First-principles data

- the gas-phase reaction La(mmp)3 → La(mmp)2 + mmp, mmp: 1-methoxy-2-methyl-2-propoxo: r²SCAN-D4//PBE0-D3(BJ) (remark: not checked against measurements; the functionals disagree widely) BDE at 298 K 488.9 kJ mol⁻¹
- ZrO$_{2}$ (polar orthorhombic, Pca2_1) co-doped with La on 3.12% and Al on 3.12% of cation sites, with charge-compensating vacancies on 1.56% of the O sublattice, 0 GPa, one Zr$_{30}$LaAlO$_{63}$ quasirandom supercell, spatially uniform +P to −P switching, tetragonal pathway: HSE06 on r²SCAN+rVV10 geometries (remark: not checked against measurements) ferroelectric switching energy barrier 19.3 meV per formula unit
- SiMe3Cl adsorbed on fluorinated bixbyite Y2O3(111), with 3.1 bridging F per nm², coverage 0.52 per nm², intact: r²SCAN+rVV10 (remark: not checked against measurements; at best metastable, as a reacted form is lower in r2SCAN+rVV10) ΔE$_{ads}$ (negative means binding) -0.92 eV
- cubic InP (indium phosphide) (F$\bar{4}$3m, cubic), strained along the (100) plane normal, no lateral cell relaxation: DFT-r2SCAN bond distance r_In–P (bond with the largest elongation, ε$_{tensile}$ = 0%) 2.558 Å, bond distance r_In–P (bond with the largest elongation, ε$_{tensile}$ = 1.2%) 2.568 Å, bond distance r_In–P (bond with the largest elongation, ε$_{tensile}$ = 3%) 2.583 Å, bond distance r_In–P (bond with the largest elongation, ε$_{tensile}$ = 6%) 2.610 Å, bond distance r_In–P (bond with the largest elongation, ε$_{tensile}$ = 9%) 2.636 Å, bond distance r_In–P (bond with the largest elongation, ε$_{tensile}$ = 12%) 2.664 Å
- NH$_{2}$/NH-terminated β-Si$_{3}$N$_{4}$(0001) (6.0 NH$_{2}$ nm⁻², 6.0 NH nm⁻²), band of the antisymmetric N-H stretch of hydrogen-bonded NH2 bonded to Hf and Si (one mode per cell) at the reacting site before the step N-HfCl3* + NH3 → N-HfCl2(NH2)* + HCl (earlier: HfCl4 binds at N-H and loses Cl as HCl), A$_{cell}$ = 1.5 nm²: rev-vdW-DF2 average length of the stretching bonds 1.029 Å
- zinc-blende gallium phosphide (F$\bar{4}$3m, cubic), $\mathrm{As_{Ga}}$ center, charge state +2, free-carrier scattering neglected: r²SCAN + T-matrix and Boltzmann transport (remark: this method missed its lab check on dopants that give free carriers; the defect's scattering is probably a little low) defect concentration for a 10% reduction in lattice thermal conductivity at 300 K 3.4e+19 per cm³, defect concentration for a 50% reduction in lattice thermal conductivity at 300 K 5.3e+20 per cm³
- interstitial O in amorphous In-Ga oxide (In:Ga = 1:5), at a site where it rests at charge 0 as a peroxide ion, with O bonded to Ga at 1.85 Å, Ga at 2.34 Å, and O bonded to Ga at 1.96 Å, In at 2.18 Å, Fermi level at the conduction band minimum, against ½O2: DD-PBE0 (remark: a learned potential made the glass; not checked against measurements, and a related check on crystals missed; one site in one model) E$_{form}$, charge state 0 1.11 eV
- hydroxylated α-Al$_{2}$O$_{3}$(0001) with 15.3 bridging OH/nm², reaction O-AlMe(OiPr)* + H2O → O-Al(OH)(OiPr)* + CH4 (co-reactant's ligand exchange; following O-H* + AlMe2(OiPr) → O-AlMe(OiPr)* + CH4; the grafted Al is bonded to one O and one OH of the surface), lateral cell area of 1.37 nm²: r²SCAN+rVV10 (remark: this method missed its lab check on barriers) E$_{a}$ (relative to the adsorbed state) 0.72 eV, transition state energy with respect to the isolated reactants -0.12 eV, reverse activation energy from the adsorbed products 1.69 eV
- Na3Cu4S4 (Pbam), r2SCAN structure, axes c < a < b: HSE06 + Boltzmann transport with a constant relaxation time (remark: the same calculation in r2SCAN missed its lab check on Hall coefficients for a constant mean free path; the mean Hall coefficient's sign depends on the scattering that is assumed; so anisotropic that a polycrystal's value can lie far from the mean; numerically unsure, as it hardly conducts in one direction) ordinary R$_{H}$ (B ∥ a, B → 0, 295 K) -0.115 ×10⁻¹⁰ m³/C, normal Hall coefficient at 295 K (low field along b, negative for n-type conduction) -3.27 ×10⁻¹⁰ m³/C, normal Hall coefficient at 295 K in a weak magnetic field parallel to c (negative for n-type conduction) 173 ×10⁻¹⁰ m³/C, 295 K ordinary Hall coeff. (low field, avg. over directions, − for electrons, + for holes) 56.4 ×10⁻¹⁰ m³/C
- gaseous H2SO4, name: sulfuric acid: binary-encounter-Bethe (BEB) theory on Hartree-Fock orbitals with an ωB97M-V threshold (remark: not checked against measurements) electron energy E$_{max}$ at peak ionization cross section 104 eV
- H interstitial in amorphous In-Ga-Zn-O (In:Ga:Zn = 1:4:1), 174-atom cell, configuration 7, Fermi energy at the conduction band edge, ½H$_{2}$ reference: DD-PBE0 (remark: a learned potential made the glass; not checked against measurements) formation energy at the most stable site in charge state +1 -0.23 eV, minimum formation energy across sites in the -1 charge state, excluding non-hydride configurations at -1 -0.44 eV
- native cobalt oxide, modelled as wurtzite CoO(0001) with 5.7 bridging OH/nm², reaction HfCl4 → HfCl4* (between the inhibitors) at a full inhibitor layer of aniline (bound by aniline + OH* → C6H6N* + H2O; 3.6 per nm²), slab cell with a surface area of 1.40 nm²: HSE06-D3(BJ)//r²SCAN+rVV10 (remark: not checked against measurements) reaction energy with the products still adsorbed, referenced to the separated reactants -2.67 eV